Calculated properties

* non-crystalline InGaZnO$_{4}$ carrying 6.9 OH per nm² of surface, Zr atom (in Cl2Zr; bonded to 2 Cl, and to 3 O of the surface) of the adsorbed product of the step O-H* + O-ZrCl3* → (O)2ZrCl2* + HCl (earlier: ZrCl4 binds at O-H and loses Cl as HCl), surface coverage 0.86 nm⁻²: r2SCAN ΔSCF on r2SCAN+rVV10 geometries (remark: not checked against measurements; one small patch, and a learned potential made the glass; the surface is metastable, as it has a lower form; the product may have lower forms; less sure for a transition metal in a compound) core-level Zr 3d5/2 binding-energy shift (relative to Zr bonded to 4 Cl in gaseous ZrCl4) -3.47 eV, initial-state part of the Zr 3d5/2 shift (relative to Zr bonded to 4 Cl in gaseous ZrCl4) -2.51 eV, final-state (screening) part of the Zr 3d5/2 shift (relative to Zr bonded to 4 Cl in gaseous ZrCl4) -0.96 eV
* clean (001) surface of silicon with 2×1 periodicity, reaction GeH3C4H9(g) → GeH2C4H9* + H* (dissociative adsorption) at facing atoms of two dimer rows (bare Si and bare Si), in-plane supercell area 2.36 nm²: rev-vdW-DF2//r2SCAN+rVV10 (remark: not checked against measurements) adsorption energy before reaction (negative if bound) -0.80 eV, reaction energy (from the separated reactants to the product) -2.07 eV